| compound | space group | case | functional | remark | me* [m₀] |
|---|---|---|---|---|---|
| rhombohedral N3 O6 Tl1 Zn1 | R3 | keeping the CdTlN3O6 lattice | r²SCAN | doubtful | 3.75 |
| trigonal Ba3 Nb4 O15 Pb2 | P3m1 | - | PBEsol | - | 0.80 |
| tetragonal ordered KLiSe0.5Te0.5 | P4mm | - | r²SCAN | - | 0.30 |
| orthorhombic Ga5 N6 Sc1 | Pmm2 | - | LAK | - | 0.25 |
| trigonal Pb1 Se6 Zn5 | P3m1 | keeping the PbZn5S6 lattice | PBEsol | doubtful: the gap is so narrow that the bands may be inverted | 0.60 |
| Mg2SnSiN4 | I-42m | at 1.5 GPa | PBEsol | - | 0.24 |
| C2H7N3O2 | P-1 | at 1 GPa | rev-vdW-DF2 | - | 3.28 |
| rhombohedral ordered Li0.5K0.5PbCl3 | R3 | - | MS1 | - | 0.91 |
| orthorhombic S1 Se4 Sn4 Sr1 | Immm | - | r²SCAN | doubtful: the gap is so narrow that the bands may be inverted | 0.14 |
| trigonal Pt1 S8 Sn2 Zr1 | P3m1 | under uniaxial strain of +3% in the [1-100] direction, other dimensions fixed | rev-vdW-DF2 | doubtful | 0.59 |
| monoclinic Ba2 La1 Nb1 O6 | C2/m | - | PBEsol | - | 0.77 |
| rhombohedral F6 Rh1 Sb1 | R-3 | - | MS-PBEl | doubtful | 0.68 |
| M-type LuTaO4 | C2/c | +0.5% biaxial strain in the (001) plane | r²SCAN | doubtful | 1.49 |
| tetragonal Ag1 Cr1 Li1 O4 | I-4 | - | vdW-DF-C09 | - | 1.91 |
| monoclinic C12H9NOS2 | P21/c | - | HISS | - | 3.40 |
| CsMg4SbAs2 | P4/mmm | +1% biaxial strain in the (100) plane | PBEsol | - | 0.18 |
| rhombohedral ordered InAl0.5Ga0.5Se3 | R3m | - | r2SCAN+D3(BJ) | - | 0.16 |
| B2PAs | R3m | +1.2% biaxial strain in the (10-10) plane | r2SCAN-L | - | 0.32 |
| tetragonal B7 N4 P3 | I-4m2 | +2% axial strain in the [100] direction | r²SCAN | - | 0.36 |
| orthorhombic C6H11AuCl2S3 | P212121 | - | HSE06+D3 | - | 2.19 |
| monoclinic B1 Ga1 N1 P1 | C2/m | - | HSE06 | - | 0.43 |
| tetragonal Ac2 Hf1 N2 Se2 | I4/mmm | - | revTPSS | doubtful | 0.28 |
| cubic Ag3 S4 Tl1 Zr1 | P-43m | ε_biax = +0.5% in the (001) plane | r²SCAN | doubtful | 0.66 |
| monoclinic Cd1 Li2 S2 Se2 Si1 | Cc | - | PBEsol | - | 0.22 |